DFT results

According to r2SCAN+rVV10, a T-phase (P42/nmc) ZrO2 (110) film with 2 layers of metal ions and vacuum on both sides (indexed on a 3.6 × 3.6 × 5.2 Å cell, bare, held to its symmetry) (remark: the same calculation in HSE06 missed its lab check; keeps its phase only while its symmetry is held; the k-mesh can miss a band edge) has an ionisation energy (from the bulk band edge, mean of both faces) of 7.48 eV.
According to LAK on r2SCAN geometries, an O atom (bonded to 2 In and 2 Zn; 2.92 Å from the defect) at interstitial H (charge -1; as a hydroxyl; nearest metals Zn at 2.5 Å, Zn at 2.5 Å, Zn at 2.6 Å, Ga at 2.7 Å and In at 2.8 Å) in amorphous 1:1:2 indium-gallium-zinc oxide (remark: such values missed their lab check; a learned potential made the glass; metals trap two of the electrons, and in HSE06 such forms are almost never as stable as charge +1; includes a lasting rearrangement of the glass) has a quadrupole coupling C_Q of ¹⁷O of 3.71 MHz.
At the PBE0-D3(BJ)//ωB97X-D3(BJ) level, gaseous HfEt(NMe2) (name: (dimethylamido)(ethyl)hafnium) (remark: not checked against measurements; the spin-orbit correction may lower a closed shell slightly too much) shows a vertical ionization energy of 6.05 eV and an adiabatic ionization energy (the cation is rearranged) of 5.67 eV.
At the r2SCAN+rVV10 level, the reaction O-H* + SiMe3(NC4H8) → O-SiMe3* + pyrrolidine (first ligand exchange) on hydroxylated HfO2 (monoclinic) (-111), 2.3 terminal + 2.3 bridging OH/nm^2 (1.31 nm² cell) (remark: this method missed its lab check on barriers; a lower path may exist; the barrier may be largely the molecule's release from another site) shows an activation barrier (from the adsorbed state) of 1.13 eV, a transition-state energy (relative to the separated reactants) of -0.25 eV, a reverse barrier (from the adsorbed products) of 1.36 eV and an overall barrier (largest rise from any state to a later one, desorption included) of 1.13 eV.
At the rev-vdW-DF2 level, an adlayer of CoCp on Co/Si-terminated CoSi(100) (1.56 nm² cell) (remark: a forced packing, past saturation) shows a work function (5.1 per nm²) of 4.28 eV and a mean Bader charge per adsorbate (5.1 per nm²) of -0.29 e.
At the HSE06 on r2SCAN+rVV10 geometries level, Al-doped orthorhombic Pbcn HfO2 with 6.25% of cation sites doped and charge-compensating O vacancies on 1.56% of O sites (clamped to the polar phase's (001) plane at -3% biaxial strain, in its own lowest orientation, one quasi-random Hf30Al2O63 cell) (remark: not checked against measurements) shows an energy relative to the polar Pca21 film of -83.8 meV per formula unit.
According to r2SCAN + SOC, the niobium silicide Nb5Si3 in I4/mcm (r2SCAN structure) has a mean Fermi velocity of 4.85 ×10⁵ m/s.
According to PBEsol ΔSCF on r2SCAN+rVV10 geometries, a surface O atom (bonded to H and Si, and to In of the adsorbate; donating an H bond to Cl; 0.1 Å above the adsorbate-free surface's top heavy atom) beside the adsorbed product of the step In-O-H* + HfCl4 → In-O-HfCl3* + HCl (earlier: InMe3 binds at O-H and loses Me as CH4, then H2O replaces the grafted group's Me with OH, releasing CH4 (twice)) on α-cristobalite SiO2(101) slab with single (Q3) silanols at a coverage of 4.9 nm⁻² (coverage 0.61 per nm²) (remark: its lab check passed, but had no case like this; the product may have lower forms) has a core-level O 1s binding energy (from the vacuum level of the adsorbate-free surface, calibrated to one measured line) of 539.21 eV and a core-level O 1s binding-energy shift (relative to the substrate's own line) of 1.26 eV.
According to rev-vdW-DF2 on r2SCAN+rVV10 geometries, one Xe atom in porous low-k organosilicate glass (SiCOH) with two methyl groups per three Si atoms (simulated as Si27C18O45H54) (at one cell's lowest site, centred 2.48 Å from the nearest atom of the undisturbed glass, closest contact Xe to H 3.18 Å) (remark: not checked against measurements; the glass is a bond-switching model) has a solution energy (from the free gas, negative if bound) of -0.26 eV.
At the r2SCAN with semicore states level, a Ga atom (bonded to 4 O at 1.81 to 1.88 Å) in amorphous 2:1:2 indium-gallium-zinc oxide (defect-free, quenched sample 2) (remark: such values missed their lab check; a learned potential made the glass) shows a quadrupole coupling C_Q of ⁷¹Ga of -12.8 MHz.
At the HSE06 level, W at the Y position in rhombohedral YOF in R-3m (remark: spin-orbit coupling matters here, and is left out; less sure for a partly filled d or f shell; the host's gap may be too narrow) shows a transition level above valence band (+3/+2) of 2.81 eV, a transition level below conduction band (+3/+2) of 3.82 eV, a transition level above valence band (+2/+1) of 3.50 eV, a transition level below conduction band (+2/+1) of 3.13 eV, a transition level above valence band (+1/-1) of 5.07 eV and a transition level below conduction band (+1/-1) of 1.56 eV.
According to HSE06 on r2SCAN geometries, an O atom (bonded to 2 Ga and 1 Zn at 1.87 to 1.99 Å) in InGaZnO4 (amorphous, low density, 5.53 g/cm³) (defect-free, quenched sample 4) (remark: such values missed their lab check; a learned potential made the glass) has a quadrupole coupling C_Q of ¹⁷O of 3.87 MHz.
At the a collision-limit estimate on ωB97M-V//PBE0-D3(BJ) level, the gas-phase reaction [Hf(vinyl)4]2 → 2 Hf(vinyl)4 (remark: not checked against measurements; at the collision or kT/h limit) shows a log10 of an upper bound on the high-pressure rate constant in s⁻¹ (200 °C) of 13.0.
At the rev-vdW-DF2 with HSE06 band edges level, interstitial F in wurtzite InN in P63mc (with the pure elements as reservoirs) (remark: an unsure finite-size correction; a lower state may be missing; not checked against measurements) shows a formation energy with Fermi level in mid gap of -0.76 eV and a most stable charge with Fermi level in mid gap of -1 e.
At the transition-state theory on r2SCAN+rVV10 level, the etch step (*N)2(*NH)SiF + H2O(g) → (*N)2SiF(OH)···*NH2 (H2O adding across the Si-N back bond (to *NH); biaxially strained by +2%) on β-Si3N4(0001) surface with 6.0 NH2 groups and 6.0 NH groups per nm² (1.56 nm² cell) (remark: this method missed its lab check on barriers) shows a log10 of the rate of crossing the barrier in s⁻¹ (from the gas at 1 Torr, per free site, 25 °C) of -16.5, a log10 of the rate of crossing the barrier in s⁻¹ (from the gas at 1 Torr, per free site, 250 °C) of -8.8, a log10 of the rate of crossing the barrier in s⁻¹ (from the gas at 1 Torr, per free site, 600 °C) of -4.6, a log10 of the rate constant of crossing the barrier in s⁻¹ (from the adsorbed state, 25 °C) of -13.7, a log10 of the rate constant of crossing the barrier in s⁻¹ (from the adsorbed state, 250 °C) of -3.2 and a log10 of the rate constant of crossing the barrier in s⁻¹ (from the adsorbed state, 600 °C) of 2.3.
At the RPBE ΔSCF on r2SCAN+rVV10 geometries level, a surface W atom (bonded to 10 W, and to Cl and Mo of the adsorbate; 0.1 Å above the adsorbate-free surface's top heavy atom; one of 2 alike) beside reacted MoCl5 (split into Cl2Mo (on W) and 3 × Cl (on W)) on bare W(110) (coverage 0.88 per nm²) (remark: its lab check passed, but had no case like this; other products may be lower) shows a core-level W 4f7/2 binding energy (from the Fermi level, calibrated to one measured line) of 31.38 eV and a core-level W 4f7/2 binding-energy shift (relative to the substrate's own line) of -0.01 eV.
At the rev-vdW-DF2 level, an ordered monolayer of the carboxylic acid C9H18O2 (R-COOH → RCOO* + ½ H2, R = octyl) on (111) face of bare silver (remark: not checked against measurements; a small difference, which magnifies errors) shows a reaction energy per added molecule (on going from 3.97 to 4.63 per nm², negative if favourable) of -0.7 eV and a reaction energy per added molecule (on going from 4.63 to 5.56 per nm², negative if favourable) of -1.2 eV.
At the r²SCAN level, dissolved Si in Ta2N in P-31m (rich limits set by the pure elements or spontaneous vacancies, ignoring other compounds) (remark: not checked against measurements) shows an equilibrium activation energy of diffusion as an interstitial, from its most stable site (Ta-rich) of 4.48 eV and an equilibrium activation energy of diffusion as an interstitial, from its most stable site (N-rich) of 4.94 eV.
According to detailed balance with unit sticking on optB88-vdW//rev-vdW-DF2, adsorbed SiCl2I2 on the Si termination of C49-TiSi2(021) (indexed with a < c < b) (remark: the same calculation in rev-vdW-DF2 missed its lab check on binding energies) has a log10 of the desorption rate constant in s⁻¹ (200 °C) of 10.1, a log10 of the desorption rate constant in s⁻¹ (300 °C) of 11.2 and a log10 of the desorption rate constant in s⁻¹ (400 °C) of 11.9.
At the r2SCAN with a full core hole level, an O atom (neighbours Ga at 1.81 Å (which has 4 O), In at 2.10 Å (5 O), In at 2.19 Å (6 O); 2.87 Å from the defect) at an O vacancy (charge +2; the missing O was bonded to 1 In, 1 Ga and 1 Zn; nearest metals Zn at 2.1 Å, Ga at 2.7 Å, In at 2.9 Å, Zn at 3.4 Å and Ga at 3.5 Å) in amorphous In-Ga-Zn oxide (In:Ga:Zn = 1:2:1) (1 eV broadening, energy scale calibrated to ZnO's measured peak) (remark: not checked against measurements; a learned potential made the glass; includes a lasting rearrangement of the glass) shows a peak cross-section of the O K-edge absorption (1st of 3 peaks) of 1.00 Mb, a peak cross-section of the O K-edge absorption (2nd of 3 peaks) of 0.92 Mb and a peak cross-section of the O K-edge absorption (3rd of 3 peaks) of 0.34 Mb.
At the PBE0-D3(BJ)//ωB97X-D3(BJ) level, the product complex of the gas-phase protolysis Al(CH3CH(CH3)O)(CH3)2 + HCOOH → Al(HCOO)(CH3)2 + CH3CH(CH3)OH (singlet) (remark: not checked against measurements) shows an enthalpy at 298 K relative to the separated reactants of -157.2 kJ/mol.
At the LAK on r2SCAN geometries level, a Zn atom (neighbours O at 1.91, 1.97, 1.97 and 2.06 Å; H at 1.80 Å; nearest metal Ga at 2.93 Å; 1.8 Å from the defect) at interstitial H (charge 0; as H on metal; nearest metals Zn at 1.8 Å, Zn at 1.9 Å, In at 2.0 Å, Zn at 2.4 Å and Ga at 3.2 Å) in amorphous In-Ga-Zn oxide (In:Ga:Zn = 2:1:1) (remark: a learned potential made the glass; the isotropic part lacks core polarization; this form is never the stable one in HSE06) shows an isotropic ⁶⁷Zn hyperfine coupling of -26.5 MHz, a principal ⁶⁷Zn hyperfine value (smallest in size) of -11.4 MHz, a principal ⁶⁷Zn hyperfine value (middle in size) of -28.7 MHz and a principal ⁶⁷Zn hyperfine value (largest in size) of -39.4 MHz.
At the r2SCAN-D4//ωB97X-D3(BJ) level, the gas-phase ion-pair formation e⁻ + InMe(NCO) → InMe⁺ + NCO⁻ + e⁻ (remark: not checked against measurements) shows a thermochemical threshold energy at 0 K of 6.62 eV.
At the B2GP-PLYP-D3(BJ)//ωB97X-D3(BJ) level, the gas-phase dissociative electron attachment e⁻ + RuBr(CO)3 → Ru(CO)3 + Br⁻ (remark: not checked against measurements) shows a thermochemical threshold energy at 0 K of -0.43 eV.